Crystal	Space group	Case	Functional	Remark	Result
monoclinic HfO2	P21/c	vacancy of O next to a vacancy of O, in its lowest form at each charge	DFT (r2SCAN)	the supercell may bias an open shell's anisotropy; not checked against measurements	lowest diagonal component of the elastic dipole tensor in its principal axes, for charge state -1 and a Fermi level at the valence band edge (positive if it swells the crystal) -7.5 eV; P2 (principal elastic dipole components ordered P1 ≤ P2 ≤ P3, positive = expansive), q = -1, EF = E_VBM -5.0 eV; highest principal component of the elastic dipole tensor, P_max (charge state -1, Fermi level at the valence band maximum, positive for expansion of the host) 2.8 eV
CH3OH adsorbed at the (011) face of PtSi with Si termination (axis convention b < a < c)	-	-	rev-vdW-DF2	this method missed its lab check	adsorption energy (negative values indicate binding) -0.81 eV; ΔEf (vs. CH4(g), H2O(g), H2(g)) 0.36 eV
bare Ru(0001) surface	-	surface Ru atom (bonded to 9 Ru, and to B and Cl of the adsorbate; 0.1 Å above the adsorbate-free surface's top heavy atom; one of 2 alike) beside reacted BCl3 (split into BCl2 (on Ru) and Cl (on Ru)), surface concentration Γ = 0.99 nm⁻²	r2SCAN on r2SCAN+rVV10 geometries	other products may be lower	ground-state q_Bader(Ru) 0.07 e; q_Bader(Ru) with the core hole (hole charge included) -0.22 e
monoclinic ZrO2	P2_1/c, no. 14	vacant Zr site (VZr), total magnetization (μB): 1 for q = -3, 0 for q = -4	DD-r2SCAN	one charge is never the lowest (negative U); the carrier changes its orbital on the way; the host also self-traps holes; from an extrapolated curve; such barriers missed their lab check, and real ones can be far lower	classical hole capture barrier at charge -4 from the configuration coordinate diagram 0.09 eV
[Ni(C7H6N2)(H2O)5]²⁺ in aqueous solution	-	octahedral, triplet, ligand bound by 1 ring N, protonated at ring N; ligand, in any protonation state: benzimidazole	ωB97M-V/SMD//B3LYP-D4 with no outer waters	-	partial charge on Ni from IAO population analysis 1.39 e; intrinsic atomic orbital charge on the benzimidazole ligand 0.15 e; mean IAO charge of the aqua ligands 0.09 e; intrinsic atomic orbital (IAO) charge of the most positive hydrogen 0.434 e; spin population on Ni 1.77
α-Al2O3	R-3c, no. 167	migration of the F_O–Va_O pair, path: the lowest for long-range travel, charge +1	hybrid DFT (HSE06)	a rival form or path lies close; not checked against measurements	migration volume ΔVm = ∂Em/∂P 2.9 Å^3; slope of migration energy vs. tensile biaxial strain in the (001) plane -175 meV/%; minimum strain derivative of the migration barrier over orientations, uniaxial stress along [100] (tensile strain positive) -75 meV/%; maximum strain derivative of the migration barrier over orientations, uniaxial stress along [100] (tensile strain positive) -35 meV/%
low-density amorphous InGaZnO4 (5.24 g/cm³)	-	O atom (bonded to 2 Ga and 1 Zn; 3.65 Å from the defect) at interstitial H (charge -1; as a hydroxyl; nearest metals Ga at 2.4 Å, Zn at 2.5 Å, Ga at 2.6 Å, Zn at 2.6 Å and Zn at 3.0 Å)	HSE06 on r2SCAN geometries	such values missed their lab check; a learned potential made the glass; metals trap two of the electrons, and in HSE06 such forms are almost never as stable as charge +1; includes a lasting rearrangement of the glass	C_Q (e²qQ/h) of ¹⁷O 5.86 MHz
α-cristobalite SiO2(101) with 4.9 single silanols per nm²	-	reaction O-Hf(C5H5)(NMe2)2* + H2S → O-Hf(C5H5)(NMe2)(SH)* + HNMe2 (co-reactant's ligand exchange; following O-H* + HfCp(NMe2)3 → O-Hf(C5H5)(NMe2)2* + HNMe2; the grafted Hf is bonded to one O of the surface), 1.63 nm² cell	ωB97M-V//r2SCAN+rVV10	not checked against measurements	adsorption energy prior to reaction, negative for binding -0.41 eV; reaction energy with both reactants and products at infinite separation -0.20 eV; reaction energy at the most stable site found, from separated reactants to separated products -0.40 eV; reaction energy from separated reactants to adsorbed products, before desorption -0.77 eV; desorption energy of the gaseous product 0.57 eV